DFT (r2SCAN) predicts that Cr3Ni (Pm-3n) has a reflectance (λ = 450 nm) of 57 %, a reflectance (λ = 550 nm) of 57 %, a reflectance (λ = 633 nm) of 55 % and a reflectance (λ = 650 nm) of 55 %.
r2SCAN+rVV10 predicts that CsKMoSe4 (P21/m) has a Vzz at the Cs nucleus of 2.00 ×10²¹ V/m², an asymmetry parameter of the electric field gradient at Cs of 0.82, an absolute value of the nuclear quadrupole coupling constant of cesium of 0.166 MHz, a highest ν_NQR(Cs) of 0.033 MHz, a Vzz at the K nucleus of 1.19 ×10²¹ V/m² and an asymmetry parameter of the electric field gradient at K of 0.67.
r2SCAN+U gives BiNiO8V2 (P-3m1) an effective valence band density of states (300 K) of 2.9e+20 per cm³, an energy separation to the next valence band of the same spin of 0.68 eV and a depth of the opposite-spin valence-band top below the VBM of 0.60 eV.
DFT (r2SCAN) predicts that NbPdPtTa (P4mm) has a Re(ε) at 633 nm of 3.8 and an imaginary part of the dielectric constant at a wavelength of 633 nm of 24.
DFT (r2SCAN) predicts that PtIn3 (Pnma) has a reflectance (λ = 450 nm) of 69 %, a reflectance (λ = 550 nm) of 69 %, a reflectance (λ = 633 nm) of 69 % and a reflectance (λ = 650 nm) of 69 %.
DFT (r2SCAN) predicts that Au3La2Zn6 (P-62m) has an electronic density of states at the Fermi level N(EF) of 0.45 per eV per atom.
DFT (r2SCAN) gives LaPd2CuGa2 (Cmmm) an absorption cross section per particle volume (C_abs/V) for a small sphere immersed in water, 400 to 700 nm of 23 μm²/μm³ and an absorption cross section per particle volume (C_abs/V) for a small sphere immersed in water, 700 to 1350 nm of 5.8 μm²/μm³.
r2SCAN+rVV10 gives Rb2SiBrCl5 (I4mm) a VB1–VB2 splitting of 0.00 eV.
DFT (r2SCAN) predicts that LaO4Pd2 (I41/a) has an average Bader volume per La atom of 17.3 Å^3, an average Bader volume per Pd atom of 14.0 Å^3 and an average Bader volume per O atom of 11.4 Å^3.
r2SCAN+rVV10 gives GeSb2Te4 (R3m) a Vzz at the Ge nucleus of -1.63 ×10²¹ V/m², an asymmetry parameter of the electric field gradient at Ge of 0.00, an absolute value of the nuclear quadrupole coupling constant of germanium of 7.73 MHz and a highest ν_NQR(Ge) of 1.29 MHz.
r2SCAN+rVV10 predicts that HfInNiTe3 (P21/m) has a Vzz at the Ni nucleus of 3.62 ×10²¹ V/m², an asymmetry parameter of the electric field gradient at Ni of 0.95, an absolute value of the nuclear quadrupole coupling constant of nickel of 14.2 MHz, a highest ν_NQR(Ni) of 8.09 MHz, a Vzz at the In nucleus of 3.58 ×10²¹ V/m² and an asymmetry parameter of the electric field gradient at In of 0.49.
DFT (r2SCAN) gives O6P2Sr (P21/c) a ΔE_hull of 7 meV/atom, a cohesion energy of 5.57 eV atom⁻¹ and a theoretical density of 3.19 g/cm3. In experiments on O6P2Sr (amorphous), the density is 3.2 g/cm³ (metaphosphate glass).
DFT (r2SCAN) predicts that CuMn2Pt3 (Pmmm) has an absolute value of the nuclear quadrupole coupling constant of copper of 5.64 MHz and a highest ν_NQR(Cu) of 2.97 MHz.
DFT (r2SCAN) predicts that CuLa2Pd3Sn4 (P-4m2) has an occupation n_5d per La atom of 2.1, a mean energy of the filled lanthanum 5d states measured from the Fermi level of -2.14 eV, an occupation n_4f per La atom of 0.2, a mean energy of the filled lanthanum 4f states measured from the Fermi level of -1.62 eV, an occupation n_4d per Pd atom of 9.3 and a mean energy of the filled palladium 4d states measured from the Fermi level of -3.43 eV.
DFT (r2SCAN) predicts that C4NiTi6 (Cmcm) has a bare plasma frequency ωpl of 2.80 eV, a r.m.s. Fermi speed of 3.32 ×10⁵ m/s, a product of electrical resistivity ρ and carrier mean free path λ of 22.3 ×10⁻¹⁶ Ω m², a lowest plasma frequency ωp of 1.58 eV, a largest principal value of ωp of 3.87 eV and a ρ × λ (best axis) of 11.9 ×10⁻¹⁶ Ω m².
DFT (r2SCAN) predicts that NiPt4Rh5 (P4/mmm) has an occupation n_3d per Ni atom of 8.7, a mean energy of the filled nickel 3d states measured from the Fermi level of -2.12 eV, an occupation n_4d per Rh atom of 8.2, a mean energy of the filled rhodium 4d states measured from the Fermi level of -2.84 eV, an occupation n_5d per Pt atom of 8.9 and a mean energy of the filled platinum 5d states measured from the Fermi level of -3.85 eV.
r2SCAN+rVV10 gives In2Nb3S6 (R32) a shortest Nb–S distance of 2.48 Å and a shortest In–S distance of 2.86 Å.
DFT (r2SCAN) gives Bi2O7TaY (Imma) an occupation n_5d per Ta atom of 2.3, a VBM-referenced center of mass of the occupied Ta 5d partial DOS of -4.15 eV, an occupation n_2p per O atom of 5.0 and a VBM-referenced center of mass of the occupied O 2p partial DOS of -2.54 eV.
r2SCAN+rVV10 predicts that GeKSTe2Tl (C2/m) has a shortest Ge–S distance of 2.29 Å, a shortest Ge–Te distance of 2.53 Å, a shortest Tl–Te distance of 3.22 Å and a shortest K–S distance of 3.42 Å.
r2SCAN+rVV10 predicts that Sb2Se2S (R3m) has an effective mass of holes in the a–b plane of 0.52 m₀ and a hole effective mass along c of 0.54 m₀.
DFT (r2SCAN) gives Ca6In5Sn (Cmmm) an occupation n_5s per In atom of 1.6, a mean energy of the filled indium 5s states measured from the Fermi level of -5.32 eV, an occupation n_5p per In atom of 2.7, a mean energy of the filled indium 5p states measured from the Fermi level of -1.65 eV, an occupation n_5s per Sn atom of 1.7 and a mean energy of the filled tin 5s states measured from the Fermi level of -7.19 eV.
DFT (r2SCAN) gives BaPdSi3Sr (Fmmm) a perceptual lightness L* of 64, an a* of 6, a b* (CIELAB color) of -3 and a CIELAB chroma of 7.
DFT (r2SCAN) predicts that As3Ca2Rh4Ti (P-4m2) has a mean atomic volume of 18 Å³/atom.
DFT (r2SCAN) gives CaPd2Sc (P4/mmm) a shortest Sc–Pd distance of 2.81 Å and a shortest Ca–Pd distance of 3.11 Å.
r2SCAN+U predicts that F8NiSr2 (C2/m) has an absolute value of the nuclear quadrupole coupling constant of nickel of 22.0 MHz and a highest ν_NQR(Ni) of 11.0 MHz.
DFT (r2SCAN) gives Sb2Ti3 (Pnma) an average Bader charge of Ti of 1.05 e and an average Bader charge of Sb of -1.57 e.
DFT (r2SCAN) gives Al2CoMnRh2Ti2 (P-4m2) a second-order elastic constant C11 of 288 GPa, a second-order elastic constant C12 of 58.8 GPa, a second-order elastic constant C13 of 119 GPa, a second-order elastic constant C33 of 173 GPa, a second-order elastic constant C44 of 116 GPa and a second-order elastic constant C66 of 54.8 GPa.
r2SCAN+rVV10 gives PRbSe3Te (C2/m) a Re(ε) at 633 nm of 7.6 and an imaginary part of the dielectric constant at a wavelength of 633 nm of 1.1.
DFT (r2SCAN) predicts that ScTi5In6 (Immm) has an occupation n_5p per In atom of 2.5 and a mean energy of the filled indium 5p states measured from the Fermi level of -3.15 eV.
r2SCAN+rVV10 predicts that Na3PuSe6Y2 (C2/m) has a net magnetic moment μ of 0.0 μB per atom.
DFT (r2SCAN) gives Co2PdRhSe6 (R3) a saturation magnetization of 0.068 T and a spin polarization P at the Fermi energy of 71 %.
DFT (r2SCAN) predicts that Ge3Pt2 (P21/m) has a D(EF) with spin-orbit interaction of 0.34 per eV per atom.